Calculated properties

r2SCAN+rVV10 predicts that a neutral Th vacancy in Th3As4 (I-43d) (μ_Th at the Th-rich limit) has a formation energy E_f of 6.95 eV.
r2SCAN+rVV10 gives a neutral S vacancy in ordered W0.5Mo0.5S2 (Amm2) (4d site (0, 0.12, 0.33), under S-rich conditions) a formation energy E_f of 3.10 eV.
r2SCAN+U predicts that a neutral O vacancy in Ba5Mo2O10 (Cc) (4a site (0.43, 0.43, 0.36), O-rich conditions) has a formation energy E_f of 4.09 eV.
DFT-r2SCAN gives a neutral Sc vacancy in Sc6P3Se2S (C2/m) (Wyckoff position 4i (0.16, 0, 0.1), Sc-rich limit) a formation energy E_f of 2.67 eV.
DFT-r2SCAN predicts that a neutral N vacancy in Ca2ZnN2 (I4/mmm) (N-rich) has a formation energy E_f of 1.97 eV.
DFT-r2SCAN predicts that a neutral Cu vacancy in SrCu2O3 (Cmmm) (μ_Cu at the Cu-rich limit) has a formation energy E_f of 2.00 eV.
DFT-r2SCAN gives a neutral Bi vacancy in orthorhombic Bi2SiO5 (Cmc21) (μ_Bi at the Bi-rich limit) a formation energy E_f of 6.17 eV.
r2SCAN+rVV10 predicts that a neutral S vacancy in galena (PbS) (μ_S at the S-rich limit) has a formation energy E_f of 2.47 eV.
DFT-r2SCAN predicts that a neutral Rh vacancy in YRh4B4 (P42/nmc) (Rh-rich) has a formation energy E_f of 2.36 eV.
DFT-r2SCAN predicts that a neutral Sr vacancy in B2 SrS (μ_Sr at the Sr-rich limit) has a formation energy E_f of 4.47 eV.
DFT-r2SCAN predicts that a neutral Cr vacancy in Nb4Cr2Si5 (Ibam) (Cr-rich) has a formation energy E_f of 1.34 eV.
DFT-r2SCAN gives a neutral Al vacancy in Y3Sc2Al3O12 garnet (μ_Al at the Al-rich limit) a formation energy E_f of 12.03 eV.